Simulation summary

Within DFT-PBEsol, the solute Fe on the (111) surface of Pt [Fm$\bar{3}$m] (hcp-site iron adatoms on the 12.8 Å wide terraces of non-reconstructed vicinal (332), spaced 8.3 Å apart parallel to the close-packed B step with triangular microfacets) is found to have a z − z(unrelaxed terrace) of 1.75 Å and a minimum Fe-Pt distance of 2.37 Å.